Computed values

SrCaIrAuIn4 [P1], -1% biaxial strain in the (001) plane | r2SCAN | unit-cell edge length a 5.806 Å | b-axis length 8.545 Å | length of lattice vector c 9.121 Å | ρ 8.537 g/cc | average nearest-neighbour interatomic distance 2.841 Å | d_min(Sr–first shell) 3.046 Å
Rh3Ni3Ag2Al8 [P4/mmm] | PBEsol (remark: without LO-TO splitting) | maximum zone-center phonon frequency (no LO-TO splitting) 352 cm-1